Computed values

Within LDA, WMoS2Se2 (P3m1) is found to have an electron effective mass of 0.50 m0.
Within PBE, InGaAl2O6 (#8) (ε = +1% along [100], all other strain components zero) is found to have an electron effective mass of 0.30 m0.
Within PBEsol+D3, CaCd2As2 (#164) (under biaxial strain of -0.5% in the (0001) plane) is found to have an electron effective mass of 0.05 m0.
Within PBEsol, Na2CoAlO4 (#12) (remark: doubtful) is found to have an electron effective mass of 1.70 m0.
Within mBJ, Na2AuCuO4 (#38) is found to have an electron effective mass of 1.74 m0.
Within vdW-DF-cx, Ca2InTaO6 (#123) is found to have an electron effective mass of 0.44 m0.
Within PBE, MgGeN2 (#166) (remark: doubtful: the gap is so narrow that the bands may be inverted) is found to have an electron effective mass of 0.18 m0.
Within rVV10, TiSiO4 (#13) (at 8 GPa) (remark: doubtful) is found to have an electron effective mass of 2.19 m0.
Cd5S4Se (Cm) was studied in GLLB-SC, where its electron effective mass equals 0.15 m0.
Sr2ZrSnO6 (#83) (ε_biax = +2% in the (001) plane, all other strains zero) was studied in PBEsol, where its electron effective mass equals 0.43 m0.
Within PBEsol, Li2PdH4 (#139) is found to have an electron effective mass of 0.33 m0.
Sn4S3Se5 (Cm) was studied in PBE+D3(BJ) (remark: doubtful), where its electron effective mass equals 0.29 m0.
ScGaAl2N4 (#111) was studied in PW91, where its electron effective mass equals 0.31 m0.
ordered Sn0.5Si0.5O2 (#51) (at 4.5 GPa) was studied in PBE, where its electron effective mass equals 0.53 m0.
Sr2CdP2 (Ibam) was studied in mBJ, where its electron effective mass equals 1.18 m0.
Within LDA, ordered LaI1.5Br1.5 (#174) (under biaxial strain of -3% in the (11-20) plane) is found to have an electron effective mass of 1.33 m0.